DFT results

SrHfSn2O6 (space group F-43m) by r2SCAN+rVV10 (remark: doubtful) => conduction-band effective mass 0.36 mₑ
Sc5RhNi4 (space group P4/mmm) by r²SCAN => cell volume per atom 16 Å³/atom
InSnO3 (space group P-31m), biaxial ε∥ = -1.6%, (0001) plane by WC => computed lowest direct band-gap energy E_dir 1.269 eV
La4Bi3Te (space group P2/c), +0.5% biaxial strain in the (100) plane by HISS => computed bandgap 0.0 eV
D019 Ti3Sn (space group P63/mmc), -1% biaxial strain in the (0001) plane by r²SCAN => computed bandgap 0.0 eV
Au2Ag2Ga (space group P4/mbm) by r²SCAN => cell volume per atom 19 Å³/atom
GeRhF6 (space group R-3) by r²SCAN => formation energy per atom -2.1 eV per atom
MgCaSTe (space group Amm2) by vdW-DF-cx (remark: doubtful: it includes the strain energy of another functional's geometry) => formation energy per atom -1.5 eV per atom
tetrataenite (NiFe) by PBEsol => lowest q = 0 optical phonon frequency ν_opt (minus sign if imaginary) 213.5 1/cm
CCl3F3Ge (space group C2/m), +3% strain applied along the [100] axis by r2SCAN+D3(BJ) => cell volume per atom 22 Å³/atom
TiS (space group P-6m2) by r²SCAN => computed bandgap 0.0 eV
Pb4Hg3S6Se (space group R3m) by WC (remark: doubtful: it includes the strain energy of another functional's geometry) => formation energy per atom -0.3 eV per atom